First-principles data

When C6H18F4O2P2Si (P21/c) is calculated with r2SCAN+rVV10, the first-neighbor distance r(H–C) is 1.09 Å, the first-neighbor distance r(P–O) is 1.53 Å and the first-neighbor distance r(Si–F) is 1.68 Å.
We ran DFT-r2SCAN on orthorhombic Mg₃Ag₂Ga₃ (Cmcm, #63) and found that its ⟨q_Bader⟩(Mg) is 1.56 e, its ⟨q_Bader⟩(Ag) is -1.14 e and its ⟨q_Bader⟩(Ga) is -0.80 e.
We ran DFT-HSE06 on cubic strontium fluoride (Fm3̄m, #225) and found that its computed minimum direct band gap is 9.12 eV and its computed band-gap energy (incl. SOC) is 9.02 eV.
When orthorhombic HfZr₂Bi₃ (Cmcm, #63) is calculated with r2SCAN+rVV10, the ε2^inter(3 eV) is 18 and the ε2^inter(5 eV) is 12.
We ran r2SCAN shifted to the HSE06 gap on orthorhombic Np₃PN₆ (Cmc2₁, #36) and found that its n∞ is 3.32, its optical dielectric constant is 11.0, its refractive index n (λ = 589 nm) is 2.99, its long-wavelength refractive-index anisotropy is 0.489, its Δn(589 nm) is 0.622 and its optical absorption edge at 1 μm⁻¹ (direct transitions only) is 1.49 eV.
We ran DFT-HSE06 on monoclinic Ba₆As₂PN (P2₁/c, #14) and found that its computed minimum direct band gap is 1.24 eV and its computed band-gap energy (incl. SOC) is 1.23 eV.
When tetragonal Cs₂CuFeBr₆ (I4/mmm, #139) is calculated with r2SCAN+U+rVV10, the first-neighbor distance r(Cu–Br) is 2.48 Å, the first-neighbor distance r(Fe–Br) is 2.57 Å and the first-neighbor distance r(Cs–Br) is 3.70 Å.
When tetragonal Ti₂W (I4/mmm, #139) is calculated with DFT-r2SCAN, the net spin moment is 0.35 μB/atom.
When orthorhombic CaRhIr (Imma, #74) is calculated with DFT-r2SCAN, the 4d-projected electron count per Rh site in the occupied bands is 8.5, the occupied Rh 4d band center relative to the Fermi level is -2.22 eV, the 5d-projected electron count per Ir site in the occupied bands is 8.1 and the occupied Ir 5d band center relative to the Fermi level is -2.68 eV.
We ran r2SCAN+rVV10 on triclinic C₁₇H₉ClN₂O₂ (P1̄, #2) and found that its computed bandgap is 2.58 eV.
We ran r2SCAN+rVV10 on rhombohedral NaGeP (R3m, #160) and found that its m* of holes parallel to the (001) plane is 3.9 m0 and its mh* (∥ c) is 0.16 m0.
We ran DFT-HSE06 on B3 beryllium telluride and found that its computed minimum direct band gap is 4.48 eV, its computed band-gap energy (incl. SOC) is 2.38 eV and its computed min. direct gap (incl. SOC) is 4.12 eV. Experiment gives BeTe (F-43m) a smallest direct gap of 4.2 eV and a band gap of 2.8 eV (indirect).
When tetragonal BaNiRuAs₂ (I4̄m2, #119) is calculated with DFT-r2SCAN, the on-site magnetic moment m_Ni is 0.24 Bohr magnetons and the on-site magnetic moment m_Ru is 0.18 Bohr magnetons.
We ran DFT-r2SCAN on cubic ZrPd₇ (Fm3̄m, #225) and found that its ε1 at 633 nm is -3.1 and its ε2 at 633 nm is 23.
When rhombohedral Rb₄Au₇Sn₂ (R3̄m, #166) is calculated with DFT-r2SCAN, the first-neighbor distance r(Au–Sn) is 2.62 Å, the nearest-neighbour spacing d(Au–Au) is 2.76 Å and the first-neighbor distance r(Rb–Au) is 3.61 Å.
When tetragonal SrCu₂ (I4₁/amd, #141) is calculated with DFT-r2SCAN, the G is 23.7 GPa, the Young modulus is 61.8 GPa, the Poisson ratio is 0.30, the mass per unit volume is 5.40 g/cm3, the bulk modulus B is 52.1 GPa and the universal elastic anisotropy index is 0.08.